ωB97M-V without VV10//ωB97X-D3(BJ) run on gaseous Mo(CO)3(NH3), name: amminetricarbonylmolybdenum finished: dipole moment = 9.58 D
scalar-relativistic r²SCAN run on Rh–Cd pair (neutral atoms, isolated), lowest-energy state found, μ > 0 for Cd(δ+) polarity finished: electric dipole moment at an internuclear distance of 1.4 Å = -1.06 D, electric dipole moment at an internuclear distance of 1.5 Å = -1.14 D, electric dipole moment at an internuclear distance of 1.6 Å = -0.98 D, electric dipole moment at an internuclear distance of 1.8 Å = -0.50 D, electric dipole moment at an internuclear distance of 2 Å = -0.10 D, electric dipole moment at an internuclear distance of 2.2 Å = -0.19 D
ωB97X-D3(BJ) run on gaseous Pt(N(CH3)2)Cl(CO)2 finished: dipole moment = 3.55 D
PBE0-D3(BJ) run on gaseous CH3CHCHCCH finished: electric dipole moment = 0.92 D, energy of the highest occupied molecular orbital (HOMO) = -6.86 eV, calculated frontier orbital energy gap = 6.12 eV, zero-point vibrational energy (ZPVE) = 235.4 kJ/mol, absolute entropy at 298 K and standard pressure = 311 J/(mol K)
scalar-relativistic r²SCAN run on V–As pair (neutral atoms, isolated), lowest-energy state found, μ > 0 for As(δ+) polarity finished: electric dipole moment at an internuclear distance of 0.25 Å = 1.92 D, electric dipole moment at an internuclear distance of 0.3 Å = -0.18 D, electric dipole moment at an internuclear distance of 0.35 Å = -0.76 D, electric dipole moment at an internuclear distance of 0.4 Å = -2.79 D, electric dipole moment at an internuclear distance of 0.45 Å = -3.87 D, electric dipole moment at an internuclear distance of 0.5 Å = -4.31 D
scalar-relativistic r²SCAN run on Cu–Mo pair (neutral atoms, isolated), lowest-energy state found, μ > 0 for Mo(δ+) polarity finished: electric dipole moment at an internuclear distance of 2.2 Å = 1.30 D
scalar-relativistic r²SCAN run on Ti–Cu pair (neutral atoms, isolated), lowest-energy state found, μ > 0 for Cu(δ+) polarity finished: electric dipole moment at an internuclear distance of 0.5 Å = -3.13 D, electric dipole moment at an internuclear distance of 0.6 Å = -3.12 D, electric dipole moment at an internuclear distance of 0.7 Å = -3.96 D, electric dipole moment at an internuclear distance of 0.8 Å = -4.56 D, electric dipole moment at an internuclear distance of 0.9 Å = -5.00 D, electric dipole moment at an internuclear distance of 1 Å = -5.22 D
scalar-relativistic r²SCAN run on Al–Mn pair (neutral atoms, isolated), lowest-energy state found, μ > 0 for Mn(δ+) polarity finished: electric dipole moment at an internuclear distance of 0.15 Å = -1.09 D, electric dipole moment at an internuclear distance of 0.2 Å = -0.78 D, electric dipole moment at an internuclear distance of 0.25 Å = -0.99 D, electric dipole moment at an internuclear distance of 0.3 Å = 5.49 D, electric dipole moment at an internuclear distance of 0.35 Å = 5.56 D, electric dipole moment at an internuclear distance of 0.4 Å = 4.98 D
scalar-relativistic r²SCAN run on an isolated pair of neutral Ca and Zr atoms, lowest electronic state found, positive if the Zr end is positive finished: electric dipole moment at an internuclear distance of 1.2 Å = 0.37 D, electric dipole moment at an internuclear distance of 1.3 Å = 0.13 D, electric dipole moment at an internuclear distance of 1.4 Å = -0.25 D, electric dipole moment at an internuclear distance of 1.5 Å = -0.63 D, electric dipole moment at an internuclear distance of 1.6 Å = -0.95 D, electric dipole moment at an internuclear distance of 1.8 Å = -1.30 D
ωB97M-V without VV10//ωB97X-D3(BJ) run on gaseous Rh(NH2)3, name: triamidorhodium finished: dipole moment = 0.00 D
scalar-relativistic r²SCAN run on H–Ca pair (neutral atoms, isolated), lowest-energy state found, μ > 0 for Ca(δ+) polarity finished: electric dipole moment at an internuclear distance of 0.6 Å = 1.20 D, electric dipole moment at an internuclear distance of 0.7 Å = 1.42 D, electric dipole moment at an internuclear distance of 0.8 Å = 1.11 D, electric dipole moment at an internuclear distance of 0.9 Å = 1.30 D, electric dipole moment at an internuclear distance of 1 Å = 1.24 D, electric dipole moment at an internuclear distance of 1.1 Å = 1.13 D
rev-vdW-DF2 run on gaseous ZnC10H23NO, the monomer of Zn2(C8H18NO)2(Et)2 (C8H18NO has SMILES CC(CN(C)C)C(C)(C)[O-]), from the crystal with space group P21/c, 2 formula units per primitive cell finished: dipole moment = 3.58 D, lowest harmonic vibrational frequency = 31 cm^-1
ωB97X-D3(BJ) run on gaseous ScHCl2 finished: dipole moment = 0.46 D
ωB97X-D3(BJ) run on gaseous CH3N(CH3)SiH2SiHF2 finished: dipole moment = 1.59 D
ωB97M-V without VV10//ωB97X-D3(BJ) run on gaseous SnCl2Br, name: bromodichlorotin finished: dipole moment = 1.93 D
scalar-relativistic r²SCAN run on Ag–W pair (neutral atoms, isolated), lowest-energy state found, μ > 0 for W(δ+) polarity finished: electric dipole moment at an internuclear distance of 1.5 Å = 2.28 D, electric dipole moment at an internuclear distance of 1.6 Å = 1.85 D, electric dipole moment at an internuclear distance of 1.8 Å = 1.31 D, electric dipole moment at an internuclear distance of 2 Å = 0.88 D, electric dipole moment at an internuclear distance of 2.2 Å = 0.56 D, electric dipole moment at an internuclear distance of 2.4 Å = 0.40 D
ωB97M-V without VV10//ωB97X-D3(BJ) run on gaseous MoO2ClI, name: chloroiododioxomolybdenum finished: dipole moment = 1.43 D
PBE0-D3(BJ) run on gaseous CH2CCO finished: electric dipole moment = 2.52 D, energy of the highest occupied molecular orbital (HOMO) = -6.85 eV, calculated frontier orbital energy gap = 4.07 eV, zero-point vibrational energy (ZPVE) = 98.6 kJ/mol, absolute entropy at 298 K and standard pressure = 275 J/(mol K)
PBE0-D3(BJ) run on gaseous CH2F2 finished: electric dipole moment = 1.89 D, energy of the highest occupied molecular orbital (HOMO) = -9.94 eV, calculated frontier orbital energy gap = 9.86 eV, zero-point vibrational energy (ZPVE) = 86.3 kJ/mol, absolute entropy at 298 K and standard pressure = 246 J/(mol K)
scalar-relativistic r²SCAN run on an isolated pair of neutral B and Nb atoms, lowest electronic state found, positive if the Nb end is positive finished: electric dipole moment at an internuclear distance of 1.5 Å = 4.91 D, electric dipole moment at an internuclear distance of 1.6 Å = 5.06 D
rev-vdW-DF2 run on gaseous Ru(C5Me5)(C11H11) (C11H11 has SMILES Cc1ccc(C)[c-]2cccc12), from the crystal with space group P21/c, 4 formula units per primitive cell finished: dipole moment = 1.50 D, mean bond length ⟨d(Ru–C)⟩ = 2.191 angstrom
scalar-relativistic r²SCAN run on an isolated pair of neutral B and Ar atoms, lowest electronic state found, positive if the Ar end is positive finished: electric dipole moment at an internuclear distance of 0.3 Å = -4.30 D, electric dipole moment at an internuclear distance of 0.35 Å = -4.11 D, electric dipole moment at an internuclear distance of 0.4 Å = -3.93 D, electric dipole moment at an internuclear distance of 0.45 Å = -3.78 D, electric dipole moment at an internuclear distance of 0.5 Å = -3.64 D, electric dipole moment at an internuclear distance of 0.6 Å = -0.03 D
PBE0-D3(BJ) run on gaseous TiCl4(SMe2) finished: dipole moment = 5.14 D, HOMO eigenvalue = -7.84 eV, calculated E_LUMO − E_HOMO = 4.52 eV, zero-point vibrational energy (ZPVE) = 219.4 kJ/mol, S°_298 = 480 J/(mol K), strongest infrared absorption peak, harmonic wavenumber = 470 cm^-1
scalar-relativistic r²SCAN run on Nb–Pt pair (neutral atoms, isolated), lowest-energy state found, μ > 0 for Pt(δ+) polarity finished: electric dipole moment at an internuclear distance of 0.35 Å = -0.83 D, electric dipole moment at an internuclear distance of 0.4 Å = -6.32 D, electric dipole moment at an internuclear distance of 0.45 Å = -2.26 D, electric dipole moment at an internuclear distance of 0.5 Å = -1.93 D, electric dipole moment at an internuclear distance of 0.6 Å = -3.37 D, electric dipole moment at an internuclear distance of 0.7 Å = -5.42 D
rev-vdW-DF2 run on gaseous Zn(C5H14N2)Cl2 (C5H14N2 has SMILES CN(C)CCCN), from the crystal with space group P21/c, 8 formula units per primitive cell finished: dipole moment = 8.35 D, mean bond length ⟨d(Zn–Cl)⟩ = 2.198 angstrom, mean bond length ⟨d(Zn–N)⟩ = 2.136 angstrom
scalar-relativistic r²SCAN run on Se–Xe pair (neutral atoms, isolated), lowest-energy state found, μ > 0 for Xe(δ+) polarity finished: electric dipole moment at an internuclear distance of 1.3 Å = 0.99 D, electric dipole moment at an internuclear distance of 1.4 Å = 1.26 D, electric dipole moment at an internuclear distance of 1.5 Å = 1.59 D, electric dipole moment at an internuclear distance of 1.6 Å = 1.94 D, electric dipole moment at an internuclear distance of 1.8 Å = 2.60 D, electric dipole moment at an internuclear distance of 2 Å = 3.12 D
ωB97M-V without VV10//ωB97X-D3(BJ) run on gaseous Si(OMe)3(StBu), name: (tert-butanethiolato)trimethoxysilane finished: dipole moment = 0.78 D
PBE0-D3(BJ) run on gaseous TiEtCl3 finished: dipole moment = 2.09 D, HOMO eigenvalue = -8.25 eV, calculated E_LUMO − E_HOMO = 5.29 eV, zero-point vibrational energy (ZPVE) = 178.3 kJ/mol, S°_298 = 412 J/(mol K), strongest infrared absorption peak, harmonic wavenumber = 501 cm^-1
ωB97M-V without VV10//ωB97X-D3(BJ) run on gaseous ZrF(NMe2)2, name: bis(dimethylamido)fluorozirconium finished: dipole moment = 2.38 D
PBE0-D3(BJ) run on gaseous Ta(O)Et3 finished: dipole moment = 3.35 D, HOMO eigenvalue = -7.45 eV, calculated E_LUMO − E_HOMO = 6.35 eV, zero-point vibrational energy (ZPVE) = 508.9 kJ/mol, S°_298 = 499 J/(mol K), strongest infrared absorption peak, harmonic wavenumber = 1014 cm^-1
rev-vdW-DF2 run on gaseous Ta(C5H10N)5 (C5H10N has SMILES C1CC[N-]CC1), from the crystal with space group P21/c, 4 formula units per primitive cell finished: dipole moment = 1.02 D, mean bond length ⟨d(Ta–N)⟩ = 2.042 angstrom
ωB97M-V without VV10//ωB97X-D3(BJ) run on gaseous VCl3(NCO), name: trichloro(isocyanato)vanadium finished: dipole moment = 0.31 D